Simulation summary

ScNb3C3 (space group I4132), neutral C vacancy; DFT-r2SCAN; ΔM_tot per vacancy: 0.00 μ_B
AlIr2O6 (space group #60); DFT-r2SCAN; largest atomic magnetic moment: 0.42 μ_B; volume magnetization μ0M: 0.10 T; magnitude of the spin polarization at the Fermi level: 28 %; energy change from FM to the most stable non-FM ordering: 7 meV per magnetic atom
Ni3Si (trinickel silicide) (space group #82); DFT-r2SCAN; bulk modulus K: 211 GPa
RbCdAs (space group P4/nmm); r2SCAN+rVV10; cell volume per atom: 29 Å^3/atom
Lu2SCl4 (space group #52); an estimate of Ce³⁺'s light (r2SCAN+U ΔSCF and a learned potential's force constants); estimated ΔE_Stokes(Ce³⁺): 0.32 eV; estimated FWHM of each of the two Ce³⁺ emission bands at 300 K: 218 meV
Li2MnHfO4 (space group #91); r2SCAN+U; ρ: 6.25 g/cc; decomposition energy ΔEd (compound minus competing phases): 13 meV atom⁻¹
BeCrO4 (space group I-4); r2SCAN+rVV10; cell volume per atom: 14 Å^3/atom
Ru5ZnAl7 (space group #2); DFT-r2SCAN; shear modulus G: 86 GPa; Young modulus: 224 GPa
K2AgTaTe2Se2 (space group Fdd2); DFT-HSE06; computed direct band gap: 2.26 eV
PdRuO4 (space group Cmmm), (010) surface; DFT-r2SCAN; γ_surf: 0.9 J/m^2
GaBAs2 (space group #33); DFT-r2SCAN; cell volume per atom: 18 Å^3/atom
A-lanthanum oxide; DFT-r2SCAN; ρ: 6.58 g/cc; atomization energy per atom: 6.96 eV/atom [lab value: density 6.51 g/cm³ (approximate), cohesive energy 7.0141 eV per atom (0 K)]